First-principles data

crystal & symmetry & case & functional & remark & result \\
\hline
HgGeS & P3m1 & (11-20) surface, 8.9 Å film & r2SCAN & - & γ$_{surf}$ 0.21 J m-2 \\
PbSn$_{5}$Te$_{6}$ & C2/m & antimony substitutional on tellurium (Sb$_{\mathrm{Te}}$) (site 1 of 2), 1 of 18 replaced & rev-vdW-DF2 & doubtful: the cells may differ in a second way, such as a distortion that only some of them made, so their differences needn't come from the stated change & computed widest band gap in the vicinity of the Fermi level 0.215 eV \\
Ag$_{2}$GaBO$_{4}$ & I$\bar{4}$ & - & r2SCAN & - & volume 11.2 Å3/atom \\
Y$_{2}$CuO$_{4}$ & Cmce & zirconium substitutional on yttrium (Zr$_{\mathrm{Y}}$), 1 of 8 replaced & HSE06 & - & substitutional energy -1.25 eV \\
RbKCaH$_{4}$ & I4mm & - & HSE12s & - & computed E$_{g}$ (direct) 4.535 eV \\
SrCa3Ag8 & C2 & - & r2SCAN & - & mean interatomic distance between calcium and its 16 nearest neighbouring atoms 3.475 Å; mean interatomic distance between strontium and its 16 nearest neighbouring atoms 3.498 Å \\
ordered Hg$_{0.8}$Zn$_{0.2}$Se & I$\bar{4}$m2 & silver substitutional on zinc (Ag$_{\mathrm{Zn}}$), 1 of 5 replaced & HSE06 & doubtful & total spin moment m$_{s}$ of the cell 0.250 μ_B; maximum atom-resolved spin moment 0.028 μ_B \\
CaMnF$_{6}$ & C2/m & - & r2SCAN & - & computed E$_{gap}$ 3.52 eV \\
yttrium orthoaluminate & Pmc2$_{1}$ & (110)-oriented surface, 11.8 Å thick layer & r2SCAN+D3(BJ)-ATM & - & computed E$_{gap}$ 4.35 eV \\
Cs$_{2}$Hg$_{3}$Sn$_{2}$S$_{8}$ & P$\bar{1}$ & - & MACE-MPA-0 (machine-learned potential) & doubtful: it relaxed to a cell whose proportions differ from the given one's by over 8% & volume 33.6 Å3/atom \\
orthorhombic Ti$_{3}$Sn & - & - & vdW-DF3-opt2 & - & computed E$_{gap}$ 0.00 eV \\
CaTl$_{3}$ & Pm$\bar{3}$m & (111)-oriented surface, 22.0 Å thick layer & HISS & doubtful: it includes the strain energy of another functional's geometry & γ$_{surf}$ 0.40 J m-2 \\